compound	space group	case	functional	result
(110) Ga2Li2S4SiTe2 surface	I-42d, No. 122	-	r²SCAN	surface energy 0.4 J/m2
As2Mo2O11	P4/n, No. 85	-	r2SCAN+rVV10	density 3.91 g/cm³; energy above competing phases 110 meV/atom; cohesive energy 4.89 eV/atom
(10-10) α-quartz-type beryllium fluoride surface	-	-	r2SCAN+rVV10	surface energy 1.0 J/m2
CeNbO4	I41/a	(001) surface	r2SCAN+U	adsorption energy of H2O on a metal or metalloid ion -0.97 eV; adsorption energy of CO on a metal or metalloid ion -0.34 eV; adsorption energy of CO on a metal or metalloid ion less that of H2O 0.63 eV